Calculated properties

## silver aluminum telluride Ag2AlTe3 (space group Cc)
HSE06 hybrid DFT results
remark: doubtful: it includes the strain energy of another functional's geometry
energy of formation: -0.29 eV/atom

## Ag-In compound Ag2In (space group P-62m), Cd on the In site (site 1 of 2), 16.7% Cd
HSE06 hybrid DFT results
remark: doubtful: the k-mesh, or the interpolation on it, may be too coarse
density of states within about 0.4 eV of the Fermi level: 0.198 states/eV per atom

## AgCu4 (space group C2/m), (001) surface, 12.4 Å film
r2SCAN meta-GGA results
surface energy: 1.75 J/m2

## cadmium zinc sulfide CdZn2S3 (space group Cm), In on the Cd site (site 2 of 2), 1 in 6
r2SCAN+D3(BJ)-ATM results
substitution energy: 1.33 eV